Within r2SCAN + dilute-defect thermodynamics, MoSi₂ (space group I4/mmm) (0.2 at.% Si-rich) (remark: this method missed its lab check on diffusion in compounds; may not be converged with the cell's size) is found to have an in-plane (⟂ c) effective diffusion activation energy at 300 °C, Si vacancy mechanism, including formation and migration terms of 4.15 eV and an effective activation energy for Si interstitial-mediated diffusion in the basal plane at 300 °C (formation + migration) of 4.23 eV.